RPBE + Boltzmann transport with electron-phonon scattering run on LiPtGa2 (Fm-3m, #225) (remark: the same calculation in r2SCAN missed its lab check on Hall coefficients for a constant mean free path) finished: ordinary Hall effect (OHE) coefficient at 295 K (weak field, negative for electrons) = 1.32 ×10⁻¹⁰ m³/C, μ_Hall (T = 295 K, e-ph scattering only) = 12 cm² V⁻¹ s⁻¹
ωB97M-V//ωB97X-D3(BJ) run on the gas-phase dissociative ionization e⁻ + CrO2(NH2)2 → CrO2(NH2)⁺ + NH2 + 2 e⁻ (remark: not checked against measurements; a structure keeps a stray imaginary mode) finished: thermodynamic threshold energy at 0 K = 12.25 eV
HSE06 run on O_N substitutional defect in the TiN(001)/m-ZrO2(010)/TiN(001) heterostructure, in the electrode, 4.2 Å from interface 1, coordinated by 6 Ti, 9.2×10¹³ cm⁻² (remark: one site in one model) finished: net atomic charge of O from Bader analysis = -1.49 e
PBEsol run on A15 Mo3Si (Pm-3n), r2SCAN structure finished: areal ballistic conductance for transport normal to the (001) plane = 0.794 ×10¹⁵ S/m², areal ballistic conductance for transport normal to the (110) plane = 0.760 ×10¹⁵ S/m², areal ballistic conductance for transport normal to the (111) plane = 0.761 ×10¹⁵ S/m²